At the DFT (r2SCAN) level, silver contact on silicon, Ag(111)/Si(111), with gallium replacing silicon at the interface (1.95×10¹⁴/cm²) (remark: another sort of site lies lower; an idealized interface; this method failed its lab check) shows a relative energy when substituting for Ag in the bulk-like region of Ag (main interface site = 0) of -0.20 eV.
According to DFT (r2SCAN), Sb in place of Si at the interface of CoSi2(001) on Si(001), sevenfold (1.69×10¹⁴ per cm²) (remark: a nearly equal site gives another shift; the contact is strongly strained; an idealized interface; this method failed its lab check) has an energy for Si-site substitution in the CoSi2 interior with respect to the main interfacial site of 1.03 eV.
At the DFT (r2SCAN) level, H interstitial at the CoSi2/Si interface with CoSi2(110) ∥ Si(110) (1.59×10¹⁴/cm²) (remark: the contact is strongly strained; an idealized interface; this method failed its lab check) shows a ΔE (interstitial in Si bulk minus main interface site) of 1.69 eV, an E_rel of the interface interstitial vs. the main interface site of 0.00 eV and an energy of an interstitial in bulk CoSi2 relative to the main interface site of 0.87 eV.
According to DFT (r2SCAN), the Si0.75Ge0.25/Si(001) heterojunction with Se on an interfacial Ge or Si site (1.69×10¹⁴/cm²) (remark: the alloy is an ordered stand-in) has a dopant energy on the Ge lattice site in the second Si0.75Ge0.25 atomic layer from the interface, relative to the primary interface site of 0.00 eV, an energy for Si-site substitution in the Si0.75Ge0.25 interior with respect to the main interfacial site of 0.09 eV and an energy for Ge-site substitution in the Si0.75Ge0.25 interior with respect to the main interfacial site of -0.01 eV.
At the hybrid DFT (HSE06) level, the O interstitial at the interface between Ge and the Si(110) substrate (1.59×10¹⁴/cm²) shows a ΔE (interstitial in Si bulk minus main interface site) of 0.03 eV, an E_rel of the interface interstitial vs. the main interface site of 0.00 eV and a ΔE (interstitial in Ge bulk minus main interface site) of 1.60 eV.
According to DFT (r2SCAN), substitutional In on the Si site at the C54-TiSi2(010)/Si(001) interface (1.35×10¹⁴/cm²) (remark: the contact is strongly strained; an idealized interface; this method failed its lab check) has a relative energy when substituting for Si in the bulk-like region of Si (main interface site = 0) of 1.61 eV, an energy at the substitutional site in the seventh Si atomic layer relative to the main interface site of 1.40 eV, a ΔE (substituting for Si in Si atomic layer 3, relative to the main interface site) of 0.64 eV, an energy for Si-site substitution in the second atomic layer of Si with respect to the main interfacial site of 0.16 eV, an energy on the substitutional site in the first atomic layer of Si relative to the main interface site of 0.00 eV and an energy required to move the impurity from the main interface site to a substitutional Si site in bulk C54-TiSi2 of 1.45 eV.
According to hybrid DFT (HSE06), Be substituting for Al or In at the In0.5Al0.5As/InP(001) interface (1.43×10¹⁴/cm²) has an energy for In-site substitution in the InP interior with respect to the main interfacial site of 0.18 eV, an energy of the In-site substitutional defect in the first atomic layer on the InP side, relative to the primary interface site of 0.06 eV, a dopant energy on the Al lattice site in the second In0.5Al0.5As atomic layer from the interface, relative to the primary interface site of 0.00 eV and an energy for Al-site substitution in the In0.5Al0.5As interior with respect to the main interfacial site of 0.03 eV.
At the DFT (r2SCAN) level, O as an interstitial at the interface of CoSi2(001) on Si(001), sevenfold (1.69×10¹⁴ per cm²) (remark: another sort of site lies lower; the contact is strongly strained; a lone dopant may differ; an idealized interface; this method failed its lab check) shows a ΔE (interstitial in Si bulk minus main interface site) of 0.37 eV, an E_rel of the interface interstitial vs. the main interface site of 0.00 eV, an energy of the Co-site substitutional defect in the first atomic layer on the CoSi2 side, relative to the primary interface site of -0.11 eV, an energy for Co-site substitution in the CoSi2 interior with respect to the main interfacial site of 1.67 eV and an energy of an interstitial in bulk CoSi2 relative to the main interface site of 1.66 eV.
According to hybrid DFT (HSE06), interfacial Ge occupying the Ga site at the Pd(001)/GaAs(001) contact (1.56×10¹⁴/cm²) (remark: an idealized interface; the same calculation in r2SCAN failed its lab check on Si and Ge) has an energy for Ga-site substitution in the GaAs interior with respect to the main interfacial site of 1.37 eV, a solute energy measured from the principal interface site (substitutional for Ga, third GaAs atomic plane) of 0.53 eV and an energy of the Ga-site substitutional defect in the first atomic layer on the GaAs side, relative to the primary interface site of 0.00 eV.
According to hybrid DFT (HSE06), interfacial As impurity on an silicon lattice site, TiN(111) on 4H-SiC(0001) (3.05×10¹⁴/cm²) (remark: a lone dopant may differ; an idealized interface; the same calculation in r2SCAN failed its lab check on Si and Ge) has an energy cost of moving the impurity from the main interface site to an Si site deep inside the 4H polytype of SiC of 0.74 eV, a substitutional site energy on the silicon sublattice, third atomic layer of 4H-SiC, with the main interface site as zero of 0.10 eV and an energy of the impurity substituting for Si in the first atomic layer of 4H-SiC, relative to the main interface site of 0.00 eV.